tin replacing one titanium atom 1.3 Å below the silicon-terminated (021) face of C49-TiSi2, axes a < c < b, Sn relaxes off the site by BEEF-vdW on rescaled rev-vdW-DF2 geometries (remark: the same calculation in rev-vdW-DF2 missed its lab check on pure metals; the real surface would probably be partly covered by its own adatoms) => energy to substitute tin for titanium, with solid α-tin and solid titanium as reservoirs 2.30 eV
Si substituting for one Ti atom 0.8 Å below the Si/Ti-terminated TiSi(210) surface, axes labelled so that b < c < a by rev-vdW-DF2 (remark: this method missed its lab check on pure metals) => substitution energy E_sub (Si on the Ti site, elemental solid reference states) 2.77 eV, impurity segregation energy, E(this site) − E(same site type 5.1 Å deep) -1.11 eV
Sb at one Ti site 2.2 Å deep in the TiN(100) slab by RPBE on rescaled rev-vdW-DF2 geometries (remark: the same calculation in rev-vdW-DF2 missed its lab check on pure metals; run without spin, though it may be magnetic) => substitutional impurity formation energy (μ_Sb set by gaseous SbH3 minus 3/2 H2, μ_Ti by bulk solid Ti) 7.05 eV, impurity segregation energy, E(this site) − E(same site type 4.2 Å deep) 0.25 eV
substitutional Sc at the Ni site 0.3 Å below the Ni/Si-terminated NiSi(111) surface, cell edges b₀ < a₀ < c₀, Sc sits off the site in the optimized structure by r2SCAN+rVV10 on rescaled rev-vdW-DF2 geometries (remark: the same calculation in rev-vdW-DF2 missed its lab check on pure metals; a host atom moved far off its site) => Sc_Ni defect formation energy (μ_Sc from solid Sc, μ_Ni from ferromagnetic bulk Ni) -0.25 eV